{"compound": "InAuO2", "space_group": "R-3m, No. 166", "method": "r2SCAN", "mean screening shift of O 1s [eV]": 0.99}
{"compound": "Mn7FeO16(NO2)", "space_group": "P1", "system": "element: O", "method": "r2SCAN", "mean screening shift of O 1s [eV]": 0.62}